Be4SeS3 [Pmn21], (010) surface by DFT (r2SCAN) → IP 6.41 eV
Y2FeSbO7 (010) surface [Imma] by r2SCAN+U → IP 5.53 eV
DyNbO4 [I41/a], (001) surface by DFT (r2SCAN) (remark: 4f levels left out) → IP 7.57 eV
TlSr2TaO6 [P21/c], (100) surface by DFT (r2SCAN) → IP 6.24 eV